According to HSE06, the neutral point defect V_Ga (site 2 of 4) in Al1 Ga4 In1 P6 (Pmm2) (24-atom cell) has a calculated largest Eg near the Fermi energy of 1.608 eV and a calculated energy gap between occupied and unoccupied states of 0.000 eV.
According to HSE06, the (100) surface plane of Al1 Ba1 Ga1 Te4 (P4/nbm) (4.2 Å film) has a calculated electronic band gap of 2.7 eV.
At the r2SCAN+rVV10 level, MnGa2O4 (C2/m) (remark: not the ground state) shows an average electron effective mass of 0.29 mₑ.
At the r2SCAN+rVV10 level, the (010) surface plane of Al1 Co2 Ni1 Pt2 (C2/m) (7.4 Å film) shows a vacuum work function of 4.9 eV.
At the PBEsol level, Al1 Co2 Zr1 (Pm-3m) shows an elastic constant C44 of 73.91 GPa, a maximum site-projected spin moment of 0.548 μ_B, a Poisson's ratio from the Hill-averaged bulk and shear moduli of 0.335, a polycrystalline longitudinal sound velocity of 5.694 km/s, a polycrystalline transverse sound velocity of 2.834 km/s and a Debye temperature ΘD from the average sound velocity of 397.0 K.
According to PBEsol, the neutral point defect V_Al (next to 6 Al, 2 Cu, 3 Mo and 1 W) in Al10 Cu2 Mo3 W1 (Cmmm) (32-atom cell) has a density of states within about 0.4 eV of the Fermi energy of 0.468 states/eV per atom.
According to r2SCAN, Sn substituting for Ga (site 1 of 3) in In3Ga3P5As (Pm) (1 in 6) (remark: doubtful) has a substitution energy of 1.4 eV.
At the LDA (VWN) level, H6 K2 Mn1 (Fm-3m) shows a maximum site-projected spin moment of 2.883 μ_B.
At the OFR2 level, the point defect Au_Ir (14-fold site) in Ir5 P2 Sc2 (P4/mmm) (1 in 20) shows a density of states within about 0.4 eV of the Fermi energy of 0.316 states/eV per atom.
According to r2SCAN, Al substituting for B (site 2 of 2) in FeB4O7 (Cmcm) (1 in 16) has a net spin magnetic moment per cell of 16 μ_B and a maximum site-projected spin moment of 3.536 μ_B.
At the LDA level, the point defect Nb_Au in fluorite-type AuAl2 (1 in 8) (remark: doubtful: it includes the strain energy of another functional's geometry) shows a substitution energy of 3.3 eV.
According to r2SCAN, the (100) surface plane of Ca1 Ga1 Zn3 (I4mm) (8.3 Å film) has a density of states within about 0.2 eV of the Fermi energy of 0.373 states/eV per atom.